Computed values

InKTe [Cmcm] was studied in r2SCAN, where its heat of formation equals -0.85 eV atom⁻¹. O8SbV3Zn2 [R-3m] was studied in PBEsol (remark: not the ground state), where its heat of formation equals -1.79 eV atom⁻¹. Within PBEsol, GaBP2 [R3m] is found to have a heat of formation of -0.17 eV atom⁻¹. Au2CdGeS3Te [Cm] was studied in PBEsol, where its heat of formation equals -0.17 eV atom⁻¹. Within r2SCAN, NiCu3InBi [P3m1] is found to have a heat of formation of 0.15 eV atom⁻¹. Within SCAN, Cu5F8In [R-3m] (remark: doubtful: it includes the strain energy of another functional's geometry) is found to have a heat of formation of -1.47 eV atom⁻¹. Within rVV10, BeCd3Mg2Se6 [P3m1] (remark: doubtful: it includes the strain energy of another functional's geometry) is found to have a heat of formation of -0.77 eV atom⁻¹. GeLa6Pb2 [Amm2] was studied in SevenNet-l3i5 (machine-learned potential) (remark: doubtful), where its heat of formation equals -0.58 eV atom⁻¹. Within r2SCAN, Sn5S2Se2Te [R3m] is found to have a heat of formation of -0.37 eV atom⁻¹. Within optB88-vdW, IrKS2 [R-3m] is found to have a heat of formation of -1.02 eV atom⁻¹. Br9C7N [Fdd2] was studied in r²SCAN+D3(BJ), where its heat of formation equals 0.08 eV atom⁻¹. Within r²SCAN+D3(BJ)-ATM, Sc5SeP4 [R-3m] is found to have a heat of formation of -1.82 eV atom⁻¹. Au2GeHgS4 [I-42m] was studied in PET-OMAD-S+D3(BJ) (machine-learned potential), where its heat of formation equals -0.14 eV atom⁻¹. FeGeMn [Pmmn] was studied in r2SCAN, where its heat of formation equals -0.16 eV atom⁻¹. Within PET-OMAD-S (machine-learned potential), AlInIr2Zr2 [P-6m2] is found to have a heat of formation of -0.61 eV atom⁻¹. AlCTi2 MAX phase [P6_3/mmc] was studied in RPA@r²SCAN (remark: doubtful: it includes the strain energy of another functional's geometry), where its heat of formation equals -0.74 eV atom⁻¹. Within WC, CdIn6Sr2 [P-3m1] is found to have a heat of formation of -0.38 eV atom⁻¹. Co2Cu2Ni [C2/m] was studied in optPBE-vdW (remark: doubtful: it includes the strain energy of another functional's geometry), where its heat of formation equals 0.12 eV atom⁻¹. Within r2SCAN, BiNaS8W2 [C2/m] is found to have a heat of formation of -0.53 eV atom⁻¹. As4Ga3In5Sb4 [R3m] was studied in r2SCAN, where its heat of formation equals -0.26 eV atom⁻¹. As2Sc4Se3 [C2/m] was studied in PBEsol, where its heat of formation equals -1.42 eV atom⁻¹. Within optB88-vdW, CClN [I4mm] is found to have a heat of formation of 0.25 eV atom⁻¹. Within AM05, Bi2FeHf3Zr3 [P-62m] is found to have a heat of formation of -0.37 eV atom⁻¹. Within PBE+U, CoF6HgMn [P4_2nm] is found to have a heat of formation of -2.33 eV atom⁻¹.